DFT results

When rock-salt boron nitride is calculated with LDA (VWN) (remark: doubtful: it includes the strain energy of another functional's geometry), the ΔE relative to P63/mmc is 1652 meV/atom. We ran rev-vdW-DF2 on rhombohedral graphite (C) (R-3m) (started as R-3m (form 2)) and found that its ΔE relative to P63/mmc is 0.15 meV/atom.